HISS gives C₃H₅N₉ in P-1 ((001) plane strained biaxially by +2%) a calculated band gap of 5.20 eV.

When GaS (phase not stated) is measured, the band gap is 2.5 eV (indirect, bulk). LDA predicts that GaS in I4/mmm has a calculated band gap of 0.00 eV.